First-principles data

Crystal, Space group, Functional, Result
hexagonal strontium osmium nitride (Sr3OsN3), "P63/m, hexagonal", DFT-r2SCAN, ab-plane effective electron mass 4.1 m0; effective mass of electrons along the crystallographic c axis 1.6 m0
C12H18IN, P21, r2SCAN+rVV10, effective mass of electrons along the crystallographic b axis 3.8 m0; conduction-band effective mass 3° off the bc-plane normal 8.1 m0; effective electron mass at 3° to the c direction 15 m0
orthorhombic chromium uranium vanadium oxide (Cr2UVO8), "Cmmm, orthorhombic", r2SCAN+U, electron effective mass along a 1.1 m0; effective mass of electrons along the crystallographic b axis 1.6 m0; effective mass of electrons along the crystallographic c axis 4.7 m0
monoclinic Rb2VBrCl6, "C2, monoclinic", r2SCAN+rVV10, effective mass of electrons along the crystallographic b axis 8.4 m0; effective mass of electrons at an angle of 3° to the crystallographic a axis 16 m0